Computed values

Crystal; Space group; Case; Method; Work function [eV]
SnTiSe₂Te₂; P2/m, no. 10; free-standing 2D crystal, 1-layer; LDA; 5.48
Ba6Sr8Ca; R-3; (0001) surface, 8.5 Å film; r²SCAN; 2.65
RhAu3Cu4; C2/m; (100) surface, 4.0 Å film; r2SCAN+SOC; 5.06
Al₅Co₄Nb(110) surface; P4/mmm, no. 123; 6.0 Å thick film; MS1; 4.60